{"formula": "trigonal MoWSe3Te", "sg": "P3m1, no. 156", "case": "Nb on the Mo site (NbMo) (next to 6 Se), 1 in 6", "xc": "rev-vdW-DF2", "a-axis length [angstrom]": 3.375, "unit-cell edge length c [angstrom]": 26.42, "average of the 6 shortest interatomic distances from the doping site [angstrom]": 2.589, "relative change in volume per atom [%]": 0.218}
{"formula": "In3AlN4", "sg": "P3m1", "xc": "PBE", "a-axis length [angstrom]": 3.457, "unit-cell edge length c [angstrom]": 11.29}
{"formula": "orthorhombic Ge3Si5", "sg": "Amm2, no. 38", "case": "under +1% of biaxial strain in the (100) plane ({110} on the underlying cubic axes)", "xc": "PBEsol", "a-axis length [angstrom]": 3.885, "lattice constant b [angstrom]": 7.875, "unit-cell edge length c [angstrom]": 11.12}
{"formula": "CaF2", "sg": "Fm-3m", "xc": "LDA", "a-axis length [angstrom]": 5.332, "measured": "a = 5.45 Å"}